Computed values

Calculations on VK<sub>3</sub>S<sub>2</sub>Se<sub>2</sub> [Cmm2] with r2SCAN yield a density of 1.368 g/cm3, a mean nearest-neighbour distance of 2.552 angstrom, an a-axis lattice constant of 10.71 angstrom, a unit-cell parameter b of 11.34 angstrom, a c-axis lattice parameter of 7.801 angstrom and a mean distance between the potassium site and the 4 closest atoms of 3.186 angstrom.
With r2SCAN, we obtain for MgAs<sub>2</sub> (magnesium arsenide) [Pna2<sub>1</sub>] a density of 3.583 g/cm3, a mean nearest-neighbour distance of 2.472 angstrom, an a-axis lattice constant of 10.25 angstrom, a unit-cell parameter b of 5.617 angstrom, a c-axis lattice parameter of 5.605 angstrom and a mean distance between the arsenic site and the 2 closest atoms of 2.425 angstrom.
With r2SCAN, we obtain for tetragonal strontium stannate [I4/mcm] a density of 6.376 g/cm3, a mean nearest-neighbour distance of 2.161 angstrom, an a-axis lattice constant of 5.675 angstrom, a c-axis lattice parameter of 8.225 angstrom and a mean nearest-neighbour (NN) distance of tin for a coordination number of 6 of 2.052 angstrom. Experiment gives SrSnO3 (perovskite, Pnma) a density of 6.434 g/cm³ (from unit-cell volume).
Calculations on lithium hexafluoroplumbate [P-31m] with r2SCAN yield a density of 5.505 g/cm3, a mean nearest-neighbour distance of 2.006 angstrom, an a-axis lattice constant of 5.000 angstrom, a c-axis lattice parameter of 4.667 angstrom and a mean distance between the lead site and the 6 closest atoms of 2.083 angstrom. In the lab, Li2PbF6 (P-31m) shows a = 5.01, c = 4.66 Å (Li2ZrF6 type).
With r2SCAN+D3(BJ), we obtain for BiSb<sub>3</sub>P<sub>4</sub>O<sub>4</sub> [P1] a density of 5.142 g/cm3, a mean nearest-neighbour distance of 1.934 angstrom, an a-axis lattice constant of 5.397 angstrom, a unit-cell parameter b of 6.426 angstrom, a c-axis lattice parameter of 7.588 angstrom and an average distance from the O site to the atoms in its nearest-neighbour shell of 1.533 angstrom.
With HSE06, we obtain for InNa<sub>2</sub>AsI<sub>6</sub> [R3] a density of 4.161 g/cm3, a mean nearest-neighbour distance of 2.996 angstrom, an a-axis lattice constant of 7.955 angstrom, a c-axis lattice parameter of 21.78 angstrom and a mean distance between the arsenic site and the 6 closest atoms of 2.882 angstrom.
With r2SCAN, we obtain for In<sub>5</sub>BAs<sub>2</sub>Sb<sub>4</sub> [P3m1] a density of 5.516 g/cm3, a mean nearest-neighbour distance of 2.621 angstrom, an a-axis lattice constant of 4.427 angstrom, a c-axis lattice parameter of 21.67 angstrom and a mean distance between the boron site and the 4 closest atoms of 2.475 angstrom.
Calculations on MgCd3SeS3 [Amm2] with HSE06 yield a density of 4.348 g/cm3, a mean nearest-neighbour distance of 2.529 angstrom, an a-axis lattice constant of 4.172 angstrom, a unit-cell parameter b of 8.344 angstrom, a c-axis lattice parameter of 11.78 angstrom and a mean nearest-neighbour (NN) distance of sulfur for a coordination number of 4 of 2.534 angstrom.
With r2SCAN, we obtain for Zn<sub>2</sub>SSe [P-4m2] a density of 4.763 g/cm3, a mean nearest-neighbour distance of 2.372 angstrom, an a-axis lattice constant of 3.904 angstrom, a c-axis lattice parameter of 5.531 angstrom and a minimum pair distance r<sub>min</sub> around Zn sites of 2.352 angstrom.
Calculations on ScNb2Zn6 [P6/mmm] with r2SCAN yield a density of 7.320 g/cm3, a mean nearest-neighbour distance of 2.571 angstrom, an a-axis lattice constant of 7.364 angstrom, a c-axis lattice parameter of 3.009 angstrom and a mean distance between the niobium site and the 14 closest atoms of 2.891 angstrom.
Calculations on Re2SSeTe2 [P3m1] with r2SCAN+D3(BJ) yield a density of 9.171 g/cm3, a mean nearest-neighbour distance of 2.564 angstrom, an a-axis lattice constant of 3.451 angstrom, a c-axis lattice parameter of 12.96 angstrom and a mean distance between the rhenium site and the 6 closest atoms of 2.574 angstrom.
With r2SCAN, we obtain for CsAsTe<sub>2</sub> [R3m] a density of 5.346 g/cm3, a mean nearest-neighbour distance of 3.161 angstrom, an a-axis lattice constant of 4.326 angstrom, a c-axis lattice parameter of 26.62 angstrom and a mean distance between the cesium site and the 6 closest atoms of 3.810 angstrom.